DFT results

According to DFT-PBEsol, diffusion of tantalum along the Σ3 (111)[1-10] symmetrical tilt grain boundary in body-centered cubic molybdenum (remark: the same calculation in r2SCAN missed its lab check) has a Ta_Mo–V_Mo pair migration barrier along [1-10] of 1.33 eV, a Ta_Mo–V_Mo pair migration barrier along [11-2] of 1.33 eV, a barrier to tantalum migration by an interstitial or interstitialcy mechanism along [1-10] of 2.16 eV and a barrier to tantalum migration by an interstitial or interstitialcy mechanism along [11-2] of 2.16 eV.